crystal  space group  case  functional  result
KLaS2 (potassium lanthanum sulfide)  R-3m, rhombohedral  -  r2SCAN meta-GGA  formation energy -2.2 eV/atom
ZnSi3O7  Cc  -  r²SCAN+rVV10  calculated widest gap near the Fermi level 4.980 eV; calculated gap between filled and empty levels 4.980 eV
Mo2C  I4/mcm  -  HSE06 hybrid DFT  density of states within about 0.4 eV of the Fermi level 0.452 states/eV per atom
CaPd6As4 (calcium palladium arsenide)  P-6m2, hexagonal  neutral Pd vacancy (V(Pd)) (11-fold site), 33-atom simulation cell  TM  density of states within about 0.4 eV of the Fermi level 0.529 states/eV per atom